We ran r2SCAN on As<sub>2</sub>GaNi<sub>8</sub> in No. 71 and found that its Bader volume averaged over Ni sites is 11.0 Å3, its Bader volume averaged over Ga sites is 11.2 Å3 and its Bader volume averaged over As sites is 14.3 Å3.
We ran r²SCAN+U on NaCrHf2F11 in P-1 and found that its Bader volume averaged over Na sites is 8.5 Å3, its Bader volume averaged over Cr sites is 10.6 Å3, its Bader volume averaged over Hf sites is 9.4 Å3 and its Bader volume averaged over F sites is 15.8 Å3.
When CaK<sub>2</sub>Se<sub>4</sub>Sn in No. 121 is calculated with r²SCAN+rVV10, the Bader volume averaged over K sites is 20.6 Å3, the Bader volume averaged over Ca sites is 15.5 Å3, the Bader volume averaged over Sn sites is 20.2 Å3 and the Bader volume averaged over Se sites is 38.2 Å3.
We ran r2SCAN on L21 AlFe<sub>2</sub>V and found that its Bader volume averaged over Fe sites is 15.6 Å3, its Bader volume averaged over V sites is 9.2 Å3 and its Bader volume averaged over Al sites is 4.8 Å3.
When C<sub>2</sub>PtZr<sub>4</sub> in No. 63 is calculated with r2SCAN, the Bader volume averaged over Zr sites is 13.9 Å3, the Bader volume averaged over Pt sites is 28.5 Å3 and the Bader volume averaged over C sites is 15.5 Å3.
When PdRhTe in No. 11 is calculated with r2SCAN, the Bader volume averaged over Pd sites is 17.6 Å3, the Bader volume averaged over Rh sites is 15.5 Å3 and the Bader volume averaged over Te sites is 20.3 Å3.
When IrSbTe in No. 198 is calculated with r2SCAN, the Bader volume averaged over Ir sites is 21.2 Å3, the Bader volume averaged over Sb sites is 21.4 Å3 and the Bader volume averaged over Te sites is 24.4 Å3.
We ran r2SCAN on B<sub>8</sub>ScV<sub>3</sub> in No. 191 and found that its Bader volume averaged over Sc sites is 9.2 Å3, its Bader volume averaged over V sites is 8.0 Å3 and its Bader volume averaged over B sites is 8.2 Å3.
When PtCr2O8 in C2/m is calculated with r²SCAN+rVV10, the Bader volume averaged over Pt sites is 11.8 Å3, the Bader volume averaged over Cr sites is 7.3 Å3 and the Bader volume averaged over O sites is 14.0 Å3.
We ran r2SCAN on L21 Au<sub>2</sub>InYb and found that its Bader volume averaged over Yb sites is 14.8 Å3, its Bader volume averaged over Au sites is 24.8 Å3 and its Bader volume averaged over In sites is 19.3 Å3.
When Y2CuAg in P4/mmm is calculated with r2SCAN, the Bader volume averaged over Y sites is 17.0 Å3, the Bader volume averaged over Cu sites is 25.7 Å3 and the Bader volume averaged over Ag sites is 29.5 Å3.
We ran r2SCAN on IrTe<sub>2</sub>Y<sub>3</sub>Zr<sub>3</sub> in No. 189 and found that its Bader volume averaged over Y sites is 17.6 Å3, its Bader volume averaged over Zr sites is 21.0 Å3, its Bader volume averaged over Ir sites is 32.9 Å3 and its Bader volume averaged over Te sites is 35.8 Å3.
When Cu<sub>5</sub>La<sub>2</sub>Ni<sub>5</sub> in No. 47 is calculated with r2SCAN, the Bader volume averaged over La sites is 19.9 Å3, the Bader volume averaged over Ni sites is 13.2 Å3 and the Bader volume averaged over Cu sites is 13.7 Å3.
We ran r2SCAN on Ag<sub>3</sub>CrFO<sub>4</sub> in No. 215 and found that its Bader volume averaged over Ag sites is 18.5 Å3, its Bader volume averaged over Cr sites is 7.2 Å3, its Bader volume averaged over O sites is 13.3 Å3 and its Bader volume averaged over F sites is 11.6 Å3.
We ran r²SCAN+rVV10 on AgGa<sub>2</sub>Se<sub>4</sub> in No. 82 and found that its Bader volume averaged over Ag sites is 22.0 Å3, its Bader volume averaged over Ga sites is 14.5 Å3 and its Bader volume averaged over Se sites is 30.8 Å3.
We ran r2SCAN on YbAuSi in Imm2 and found that its Bader volume averaged over Yb sites is 15.4 Å3, its Bader volume averaged over Au sites is 25.0 Å3 and its Bader volume averaged over Si sites is 18.1 Å3.
When Ca<sub>2</sub>NiZn<sub>2</sub> in No. 12 is calculated with r2SCAN, the Bader volume averaged over Ca sites is 15.6 Å3, the Bader volume averaged over Ni sites is 22.7 Å3 and the Bader volume averaged over Zn sites is 27.1 Å3.
We ran r2SCAN on Co<sub>5</sub>Mn<sub>2</sub>V in No. 139 and found that its Bader volume averaged over V sites is 9.6 Å3, its Bader volume averaged over Mn sites is 11.2 Å3 and its Bader volume averaged over Co sites is 12.5 Å3.
When HfZr2Sb2 in P4/mbm is calculated with r2SCAN, the Bader volume averaged over Hf sites is 21.1 Å3, the Bader volume averaged over Zr sites is 16.9 Å3 and the Bader volume averaged over Sb sites is 28.8 Å3.
When PtSbP in P213 is calculated with r2SCAN, the Bader volume averaged over Pt sites is 20.0 Å3, the Bader volume averaged over Sb sites is 20.1 Å3 and the Bader volume averaged over P sites is 17.2 Å3.
We ran r2SCAN on La<sub>2</sub>O<sub>9</sub>SiTi<sub>2</sub> in No. 12 and found that its Bader volume averaged over La sites is 18.2 Å3, its Bader volume averaged over Ti sites is 6.8 Å3, its Bader volume averaged over Si sites is 2.8 Å3 and its Bader volume averaged over O sites is 13.5 Å3.
We ran r2SCAN on NdOs<sub>2</sub>Si<sub>2</sub> in No. 139 and found that its Bader volume averaged over Nd sites is 18.1 Å3, its Bader volume averaged over Os sites is 21.6 Å3 and its Bader volume averaged over Si sites is 12.8 Å3.
We ran r2SCAN on Ga<sub>3</sub>Ru<sub>4</sub>Ti<sub>2</sub> in No. 164 and found that its Bader volume averaged over Ti sites is 9.1 Å3, its Bader volume averaged over Ru sites is 17.6 Å3 and its Bader volume averaged over Ga sites is 12.6 Å3.
We ran r2SCAN on F<sub>7</sub>K<sub>2</sub>Pb<sub>2</sub>Rb in No. 12 and found that its Bader volume averaged over Rb sites is 28.0 Å3, its Bader volume averaged over K sites is 21.6 Å3, its Bader volume averaged over Pb sites is 22.0 Å3 and its Bader volume averaged over F sites is 18.2 Å3.
We ran r2SCAN on Al<sub>3</sub>Ca in No. 194 and found that its Bader volume averaged over Ca sites is 14.7 Å3 and its Bader volume averaged over Al sites is 22.2 Å3.
We ran r2SCAN on AlSi<sub>2</sub>Ti<sub>2</sub> in No. 127 and found that its Bader volume averaged over Ti sites is 10.6 Å3, its Bader volume averaged over Al sites is 9.6 Å3 and its Bader volume averaged over Si sites is 21.7 Å3.
When LaNb<sub>3</sub>O<sub>9</sub> in No. 5 is calculated with r2SCAN, the Bader volume averaged over La sites is 17.1 Å3, the Bader volume averaged over Nb sites is 9.1 Å3 and the Bader volume averaged over O sites is 14.9 Å3.
We ran r²SCAN+rVV10 on BPI3Br3 in Pnma and found that its Bader volume averaged over B sites is 4.5 Å3, its Bader volume averaged over P sites is 16.4 Å3, its Bader volume averaged over I sites is 44.3 Å3 and its Bader volume averaged over Br sites is 37.2 Å3.
When Ag<sub>2</sub>Br<sub>6</sub>PbSn in No. 148 is calculated with r²SCAN+rVV10, the Bader volume averaged over Ag sites is 19.9 Å3, the Bader volume averaged over Pb sites is 24.8 Å3, the Bader volume averaged over Sn sites is 22.9 Å3 and the Bader volume averaged over Br sites is 36.3 Å3.
We ran r²SCAN+rVV10 on Cl<sub>6</sub>ErNa<sub>3</sub> in No. 14 and found that its Bader volume averaged over Na sites is 9.5 Å3, its Bader volume averaged over Er sites is 14.0 Å3 and its Bader volume averaged over Cl sites is 32.9 Å3.
When CoPtRh in No. 107 is calculated with r2SCAN, the Bader volume averaged over Co sites is 10.0 Å3, the Bader volume averaged over Rh sites is 14.4 Å3 and the Bader volume averaged over Pt sites is 16.4 Å3.
We ran r²SCAN+rVV10 on Br<sub>6</sub>HgIn<sub>2</sub>Na<sub>2</sub> in No. 12 and found that its Bader volume averaged over Na sites is 10.0 Å3, its Bader volume averaged over Hg sites is 42.7 Å3, its Bader volume averaged over In sites is 23.3 Å3 and its Bader volume averaged over Br sites is 40.8 Å3.